DFT results

formula; space group; system; functional; remark; work function [eV]
Mn3Ir; P63/mmc; (10-10) surface, 8.8 Å film; DFT (LDA); doubtful; 5.16